Q: What does rev-vdW-DF2//r²SCAN+rVV10 give for the reaction As (adatom) + Si (top layer) → As (top layer) + Si (adatom) (incorporation of an adatom) on clean Si(001)-2×1 at an in-plane strain of +1.5% (surface supercell of 2.44 nm²) (remark: not checked against measurements)?
A: The incorporation energy, with negative values meaning that incorporation is favored is -0.31 eV.

Q: What does HSE06-D3(BJ)//r²SCAN+rVV10 give for the reaction Sb (adatom) + Si (top layer) → Sb (top layer) + Si (adatom) (incorporation of an adatom) on clean Si(001)-2×1 at an in-plane strain of +1.5% (surface supercell of 2.44 nm²) (remark: not checked against measurements)?
A: The incorporation energy, with negative values meaning that incorporation is favored is -0.31 eV.